First-principles data

When the second intermediate in the aqueous cleavage of the Ga-O bond of Ga(OH)2(H2O)-OSi(OH)3 (a cluster model of a silicate of Ga) by HF (3 further explicit waters, etchant at 1 mol/L, a path on which the metal first binds the new group; at this point: with the bond whole and a new group other than water on the metal) is calculated with ωB97M-V/SMD//B3LYP-D4, the Ga-O Wiberg bond order (bond to the leaving group) is 0.35, the intrinsic atomic orbital partial charge on the central gallium atom is 1.39 e, the IAO-derived partial atomic charge on the O being displaced is -0.85 e and the WBI(Ga–F, new bond) is 0.56.
When the second intermediate in the aqueous cleavage of the Ga-O bond of Ga(OH)F(H2O)-OGa(OH)2(H2O) (a cluster model of Ga2O3) by HF with H3O⁺ (3 further explicit waters, etchant at 1 mol/L, its parts already together, a path on which the metal first binds the new group; at this point: with the bond whole and a new group other than water on the metal) is calculated with ωB97M-V/SMD//B3LYP-D4, the Ga-O Wiberg bond order (bond to the leaving group) is 0.21, the intrinsic atomic orbital partial charge on the central gallium atom is 1.40 e and the IAO-derived partial atomic charge on the O being displaced is -0.64 e.